RPBE//rev-vdW-DF2 gives the reaction RuO(OH)* → RuO* + OH* on Ru(10-11) an ETS − EIS, with the adsorbed reactant as initial state of 0.66 eV.